Ca$_4$Pt$_2$Au [R$\bar{3}$m, rhombohedral] by r²SCAN -> Ca 3d contribution to N(E$_F$) in states per eV per Ca atom 0.26, Pt 5d contribution to N(E$_F$) in states per eV per Pt atom 0.10, Au 5d contribution to N(E$_F$) in states per eV per Au atom 0.018
ScNi$_9$In$_2$ [R$\bar{3}$m, rhombohedral] by r²SCAN -> Sc 3d contribution to N(E$_F$) in states per eV per Sc atom 0.41, Ni 3d contribution to N(E$_F$) in states per eV per Ni atom 0.83, In 5s contribution to N(E$_F$) in states per eV per In atom 0.17, In 5p contribution to N(E$_F$) in states per eV per In atom 0.22
SrY2Ga6 [P6/mmm] by r²SCAN -> Sr 4d contribution to N(E$_F$) in states per eV per Sr atom 0.46, Y 4d contribution to N(E$_F$) in states per eV per Y atom 0.76, Ga 4s contribution to N(E$_F$) in states per eV per Ga atom 0.017, Ga 4p contribution to N(E$_F$) in states per eV per Ga atom 0.22
YZr$_2$Ga$_9$ [P4/mmm, tetragonal] by r²SCAN -> Y 4d contribution to N(E$_F$) in states per eV per Y atom 0.26, Zr 4d contribution to N(E$_F$) in states per eV per Zr atom 0.45, Ga 4s contribution to N(E$_F$) in states per eV per Ga atom 0.087, Ga 4p contribution to N(E$_F$) in states per eV per Ga atom 0.18
ZrAu [P4/mmm, tetragonal] by r²SCAN -> Zr 4d contribution to N(E$_F$) in states per eV per Zr atom 1.21, Au 5d contribution to N(E$_F$) in states per eV per Au atom 0.14
Y5Ru2In2 [Cmce] by r²SCAN -> Y 4d contribution to N(E$_F$) in states per eV per Y atom 0.63, Ru 4d contribution to N(E$_F$) in states per eV per Ru atom 0.43, In 5s contribution to N(E$_F$) in states per eV per In atom 0.034, In 5p contribution to N(E$_F$) in states per eV per In atom 0.54
Mg$_4$Ag$_2$ZnGa$_2$ [P$\bar{1}$, triclinic] by r²SCAN -> Ag 4d contribution to N(E$_F$) in states per eV per Ag atom 0.028, Zn 3d contribution to N(E$_F$) in states per eV per Zn atom 0.003, Ga 4s contribution to N(E$_F$) in states per eV per Ga atom 0.044, Ga 4p contribution to N(E$_F$) in states per eV per Ga atom 0.40
Co$_2$MnS$_4$ [P4$_1$22, tetragonal] by r²SCAN -> Co 3d contribution to N(E$_F$) in states per eV per Co atom 0.56, Mn 3d contribution to N(E$_F$) in states per eV per Mn atom 0.34, S 3p contribution to N(E$_F$) in states per eV per S atom 0.15
Nb$_2$PdPt [Cmmm, orthorhombic] by r²SCAN -> Nb 4d contribution to N(E$_F$) in states per eV per Nb atom 0.90, Pd 4d contribution to N(E$_F$) in states per eV per Pd atom 0.37, Pt 5d contribution to N(E$_F$) in states per eV per Pt atom 0.32
Sr$_2$Ni$_3$Ge$_5$ [Ibam, orthorhombic] by r²SCAN -> Sr 4d contribution to N(E$_F$) in states per eV per Sr atom 0.27, Ni 3d contribution to N(E$_F$) in states per eV per Ni atom 0.41, Ge 4s contribution to N(E$_F$) in states per eV per Ge atom 0.040, Ge 4p contribution to N(E$_F$) in states per eV per Ge atom 0.27
Sc$_6$InAs$_2$Te$_3$ [C2/m, monoclinic] by r²SCAN -> Te 5p contribution to N(E$_F$) in states per eV per Te atom 0.077
HfZrIrCu [F-43m] by r²SCAN -> Hf 5d contribution to N(E$_F$) in states per eV per Hf atom 0.80, Zr 4d contribution to N(E$_F$) in states per eV per Zr atom 0.99, Ir 5d contribution to N(E$_F$) in states per eV per Ir atom 0.38, Cu 3d contribution to N(E$_F$) in states per eV per Cu atom 0.16
Ba$_2$MgZnBi$_4$ [I$\bar{4}$m2, tetragonal] by r2SCAN+rVV10 -> Ba 5d contribution to N(E$_F$) in states per eV per Ba atom 0.20, Zn 3d contribution to N(E$_F$) in states per eV per Zn atom 0.001, Bi 6s contribution to N(E$_F$) in states per eV per Bi atom 0.003, Bi 6p contribution to N(E$_F$) in states per eV per Bi atom 0.14
Nb$_3$PdAg [I4mm, tetragonal] by r²SCAN -> Nb 4d contribution to N(E$_F$) in states per eV per Nb atom 0.69, Pd 4d contribution to N(E$_F$) in states per eV per Pd atom 0.19, Ag 4d contribution to N(E$_F$) in states per eV per Ag atom 0.060
TiTaWRh [F$\bar{4}$3m, cubic] by r²SCAN -> Ti 3d contribution to N(E$_F$) in states per eV per Ti atom 0.27, Ta 5d contribution to N(E$_F$) in states per eV per Ta atom 0.25, W 5d contribution to N(E$_F$) in states per eV per W atom 0.15, Rh 4d contribution to N(E$_F$) in states per eV per Rh atom 0.33
MgAu$_5$In$_4$ [P1, triclinic] by r²SCAN -> Au 5d contribution to N(E$_F$) in states per eV per Au atom 0.067, In 5s contribution to N(E$_F$) in states per eV per In atom 0.11, In 5p contribution to N(E$_F$) in states per eV per In atom 0.37
Sr$_{13}$Si$_{14}$O [C2/m, monoclinic] by r²SCAN -> Sr 4d contribution to N(E$_F$) in states per eV per Sr atom 0.39, Si 3p contribution to N(E$_F$) in states per eV per Si atom 0.24, O 2p contribution to N(E$_F$) in states per eV per O atom 0.018
LiZnGe [P$\bar{6}$m2, hexagonal] by r²SCAN -> Zn 3d contribution to N(E$_F$) in states per eV per Zn atom 0.009, Ge 4s contribution to N(E$_F$) in states per eV per Ge atom 0.009, Ge 4p contribution to N(E$_F$) in states per eV per Ge atom 0.37
Sr$_2$Pt$_4$AuGe$_3$ [P$\bar{4}$m2, tetragonal] by r²SCAN -> Sr 4d contribution to N(E$_F$) in states per eV per Sr atom 0.35, Pt 5d contribution to N(E$_F$) in states per eV per Pt atom 0.34, Au 5d contribution to N(E$_F$) in states per eV per Au atom 0.14, Ge 4s contribution to N(E$_F$) in states per eV per Ge atom 0.057, Ge 4p contribution to N(E$_F$) in states per eV per Ge atom 0.51
Sr$_2$Pt$_2$Al [Immm, orthorhombic] by r²SCAN -> Sr 4d contribution to N(E$_F$) in states per eV per Sr atom 0.30, Pt 5d contribution to N(E$_F$) in states per eV per Pt atom 0.16, Al 3p contribution to N(E$_F$) in states per eV per Al atom 0.59
MgNiAu$_2$O$_6$ [C2/c, monoclinic] by r2SCAN+U -> Ni 3d contribution to N(E$_F$) in states per eV per Ni atom 0.21, Au 5d contribution to N(E$_F$) in states per eV per Au atom 0.30, O 2p contribution to N(E$_F$) in states per eV per O atom 0.40
HfZr$_2$NiIr$_2$Ga$_3$ [Amm2, orthorhombic] by r²SCAN -> Hf 5d contribution to N(E$_F$) in states per eV per Hf atom 0.36, Zr 4d contribution to N(E$_F$) in states per eV per Zr atom 0.42, Ni 3d contribution to N(E$_F$) in states per eV per Ni atom 0.27, Ir 5d contribution to N(E$_F$) in states per eV per Ir atom 0.35, Ga 4s contribution to N(E$_F$) in states per eV per Ga atom 0.012, Ga 4p contribution to N(E$_F$) in states per eV per Ga atom 0.29
MgInSn6 [P4/mmm] by r²SCAN -> In 5s contribution to N(E$_F$) in states per eV per In atom 0.17, In 5p contribution to N(E$_F$) in states per eV per In atom 0.31, Sn 5s contribution to N(E$_F$) in states per eV per Sn atom 0.083, Sn 5p contribution to N(E$_F$) in states per eV per Sn atom 0.45
V5W3 [Cmmm] by r²SCAN -> V 3d contribution to N(E$_F$) in states per eV per V atom 1.22, W 5d contribution to N(E$_F$) in states per eV per W atom 0.45
HfNb4Mn5 [P4/mmm] by r²SCAN -> Hf 5d contribution to N(E$_F$) in states per eV per Hf atom 0.16, Nb 4d contribution to N(E$_F$) in states per eV per Nb atom 0.15, Mn 3d contribution to N(E$_F$) in states per eV per Mn atom 0.35
Ti$_4$CrRu$_3$ [P4/mmm, tetragonal] by r²SCAN -> Ti 3d contribution to N(E$_F$) in states per eV per Ti atom 0.47, Cr 3d contribution to N(E$_F$) in states per eV per Cr atom 0.90, Ru 4d contribution to N(E$_F$) in states per eV per Ru atom 0.17
YCo$_3$Ga$_2$ [P$\bar{6}$2m, hexagonal] by r²SCAN -> Y 4d contribution to N(E$_F$) in states per eV per Y atom 0.37, Co 3d contribution to N(E$_F$) in states per eV per Co atom 0.72, Ga 4s contribution to N(E$_F$) in states per eV per Ga atom 0.031, Ga 4p contribution to N(E$_F$) in states per eV per Ga atom 0.30
La$_5$SbTe$_5$ [C2/m, monoclinic] by r2SCAN+rVV10 -> La 5d contribution to N(E$_F$) in states per eV per La atom 0.63, La 4f contribution to N(E$_F$) in states per eV per La atom 0.098, Sb 5s contribution to N(E$_F$) in states per eV per Sb atom 0.002, Sb 5p contribution to N(E$_F$) in states per eV per Sb atom 0.067, Te 5s contribution to N(E$_F$) in states per eV per Te atom 0.001, Te 5p contribution to N(E$_F$) in states per eV per Te atom 0.050
Ba2LaIn2Bi4 [C2/m] by r2SCAN+rVV10 -> Ba 5d contribution to N(E$_F$) in states per eV per Ba atom 0.35, La 5d contribution to N(E$_F$) in states per eV per La atom 0.41, La 4f contribution to N(E$_F$) in states per eV per La atom 0.075, In 5s contribution to N(E$_F$) in states per eV per In atom 0.37, In 5p contribution to N(E$_F$) in states per eV per In atom 0.13, Bi 6s contribution to N(E$_F$) in states per eV per Bi atom 0.018
AgSb$_4$Se$_7$ [P$\bar{3}$m1, trigonal] by r2SCAN+rVV10 -> Ag 4d contribution to N(E$_F$) in states per eV per Ag atom 0.26, Sb 5s contribution to N(E$_F$) in states per eV per Sb atom 0.14, Sb 5p contribution to N(E$_F$) in states per eV per Sb atom 0.039, Se 4p contribution to N(E$_F$) in states per eV per Se atom 0.36
YTaFe4 [F-43m] by r²SCAN -> Y 4d contribution to N(E$_F$) in states per eV per Y atom 0.38, Ta 5d contribution to N(E$_F$) in states per eV per Ta atom 0.72, Fe 3d contribution to N(E$_F$) in states per eV per Fe atom 0.43
Zn8In [I4/mmm] by r²SCAN -> Zn 3d contribution to N(E$_F$) in states per eV per Zn atom 0.008, In 5s contribution to N(E$_F$) in states per eV per In atom 0.081, In 5p contribution to N(E$_F$) in states per eV per In atom 0.36